PBEsol+DMFT gives NbPtS₃Se in Pm, no. 6 a largest screened d-shell local moment in the paramagnetic phase of 0.137 μB, a largest unscreened (instantaneous) d-shell local moment of 1.671 μB and a quasiparticle mass enhancement of 1.069.